Calculated properties

## Rb2CaEuSb2 (rubidium calcium europium antimonide) (No. 115)
r2SCAN+rVV10 shifted to the HSE06 gap results
static refractive index n(0): 2.29
electronic dielectric constant: 5.24
refractive index at 589 nm: 2.61
double refraction at long wavelengths: 0.043
birefringence at a wavelength of 589 nm: 0.108
photon energy at which the direct absorption coefficient reaches 1 μm⁻¹: 2.00 eV

## C12H14O2 (No. 2)
r2SCAN+rVV10 results
bulk/shear modulus ratio: 2.07
longitudinal speed of sound: 4.07 km s⁻¹
shear sound velocity: 2.21 km s⁻¹
average sound speed v_avg: 2.46 km s⁻¹
Debye temperature θD: 359 K
amorphous limit of the lattice thermal conductivity: 1.1 W/m·K